DFT results

Crystal; Case; Theory; Remark; Relative enthalpy ΔH at 298 K (isolated reactants taken as zero) [kJ mol⁻¹]
the reactant complex of the gas-phase reaction Si(OCH3)3(CH2CH2CH3) + SiH3NHSiH3 → Si(OCH3)2(N(SiH3)2)(CH2CH2CH3) + CH3OH; "singlet; second reactant: a molecular model of an imide bridge; surface modeled: silicon nitride"; ωB97M-V//ωB97X-D3(BJ); not checked against measurements; -31.0
product complex of the gas-phase reaction Ru(C2H5)Cp(CO)2 + SiH(OSiH3)3 → RuHCp(CO)2 + Si(OSiH3)3(CH2CH3); "singlet; second reactant: a molecular model of a hydride; surface modeled: silica"; r2SCAN-D4//ωB97X-D3(BJ); not checked against measurements; -99.4
product complex of the gas-phase protolysis MoF6 + (CH3)2NNH2 → Mo(CH3N(CH3)NH)F5 + HF; singlet; ωB97M-V//ωB97X-D3(BJ); not checked against measurements; -97.4
product complex of the gas-phase ligand exchange Hf(N(CH3)2)4 + AlH3 → HfH(N(CH3)2)3 + AlH2(N(CH3)2); singlet; PBE0-D3(BJ)//ωB97X-D3(BJ); not checked against measurements; -172.6
reactant complex of the gas-phase ligand exchange Ru(Me-amd)2(CO)2 + BH3 → RuH(Me-amd)(CO)2 + BH2N(C(CH3)(NCH3))(CH3); "singlet; Me-amd: N,N'-dimethylacetamidinate"; ωB97M-V//ωB97X-D3(BJ); not checked against measurements; -129.7
the reactant complex of the gas-phase protolysis WOF4 + CH3OH → WO(CH3O)F3 + HF; singlet; ωB97M-V//ωB97X-D3(BJ); not checked against measurements; -88.5
product adduct in the gas-phase ligand-exchange reaction of NbF5 with Al(C2H5)3 to give Nb(C2H5)F4 and Al(C2H5)2F; singlet; ωB97M-V//ωB97X-D3(BJ); not checked against measurements; -180.8
an intermediate of the gas-phase ligand exchange HfF4 + SiH2Cl2 → HfHF3 + SiHCl2F; singlet, with both the old and the new bonds; r2SCAN-D4//ωB97X-D3(BJ); not checked against measurements; 59.0
intermediate of the gas-phase ligand exchange Cu(iPr-amd) + Al(CH3)3 → Cu(CH3) + Al(iPr-amd)(CH3)2; "singlet, with both the old and the new bonds; iPr-amd: N,N'-diisopropylacetamidinate"; ωB97M-V//ωB97X-D3(BJ); not checked against measurements; -226.0
the product complex of the gas-phase ligand exchange PtF6 + Al(CH3)3 → Pt(CH3)F5 + Al(CH3)2F; triplet; PBE0-D3(BJ)//ωB97X-D3(BJ); "not checked against measurements; strong spin-orbit coupling is left out"; -588.3
reactant complex of the gas-phase abstraction WH2Cp2 + Cl → WHCp2 + HCl; doublet; r2SCAN-D4//ωB97X-D3(BJ); "not checked against measurements; strong spin-orbit coupling is left out"; -171.0
reactant complex of the gas-phase abstraction Ir(MeCp)(chd) + Cl → Ir(cyclo[C(CH2)CHCHCHCH])(chd) + HCl; "doublet; chd: 1,3-cyclohexadiene"; PBE0-D3(BJ)//ωB97X-D3(BJ); not checked against measurements; -128.1
the reactant complex of the gas-phase silylation ScCl3 + SiH2Cl2 → Sc(SiHCl2)Cl2 + HCl; singlet; PBE0-D3(BJ)//ωB97X-D3(BJ); not checked against measurements; -66.8
encounter complex of RhCl(PF3)2 and H2O en route to the oxidative-addition product RhH(OH)Cl(PF3)2 in the gas phase; singlet; PBE0-D3(BJ)//ωB97X-D3(BJ); not checked against measurements; -98.6
the reactant complex of the gas-phase reaction HfCl4 + SiH3OSiOSiH3 → Hf(SiCl(OSiH3)2)Cl3; "singlet; second reactant: a molecular model of a twofold Si, which is a silylene; surface modeled: silica"; PW6B95-D3(BJ)//ωB97X-D3(BJ); not checked against measurements; -76.1
the reactant complex of the gas-phase oxidative addition Rh(C2H4)(acac) + H2O → RhH(C2H4)(acac)(OH); "singlet; acac: acetylacetonate"; r2SCAN-D4//ωB97X-D3(BJ); not checked against measurements; -98.4
product complex of the gas-phase silylation Ti(N(CH3)2)2Cl2 + SiH4 → Ti(N(CH3)2)(SiH3)Cl2 + HN(CH3)2; singlet; PW6B95-D3(BJ)//ωB97X-D3(BJ); not checked against measurements; 33.1
intermediate formed when Ga(C2H5)3 undergoes gas-phase ligand exchange with AlCl3 to yield Ga(C2H5)2Cl and Al(C2H5)Cl2; singlet, with both the old and the new bonds; PW6B95-D3(BJ)//ωB97X-D3(BJ); not checked against measurements; -103.9
the reactant complex of the gas-phase reaction Hf(CH3O)3Cp + SiF(OH)(OSiH3)2 → Hf(OSiF(OSiH3)2)(CH3O)2Cp + CH3OH; "singlet; second reactant: a molecular model of a silanol beside a fluoride; surface modeled: silica"; ωB97M-V//ωB97X-D3(BJ); not checked against measurements; -64.6
an intermediate of the gas-phase protolysis IrF6 + HCl → IrClF5 + HF; quartet, whose only reacting bonds are the old Ir-F and the new H-F; PW6B95-D3(BJ)//ωB97X-D3(BJ); "not checked against measurements; strong spin-orbit coupling is left out"; 50.0
pre-reaction complex of the gas-phase reaction WCl5 + Si(O)(OSiH3)2 → W(OSiCl(OSiH3)2)Cl4; "doublet; second reactant: a molecular model of a silanone, which is an Si=O; surface modeled: silica"; ωB97M-V//ωB97X-D3(BJ); "not checked against measurements; strong spin-orbit coupling is left out"; -57.9
product complex of the gas-phase reaction Al(CH3CH(CH3)O)(CH3)2 + Si(NH2)4 → Al(CH3CH(CH3)O)(CH3)(NH2) + Si(CH3)(NH2)3; "singlet; second reactant: a molecular model of an amino group; surface modeled: silicon nitride"; r2SCAN-D4//ωB97X-D3(BJ); not checked against measurements; -133.7
gas-phase RuF5···SiH2Cl2 adduct formed prior to ligand exchange to RuClF4 and SiH2ClF; quartet; ωB97M-V//ωB97X-D3(BJ); not checked against measurements; -85.7
product adduct in the gas-phase ligand-exchange reaction of MoO2Br2 with Si2H6 to give MoH(O)2Br and SiH3SiH2Br; singlet; PBE0-D3(BJ)//ωB97X-D3(BJ); not checked against measurements; 32.1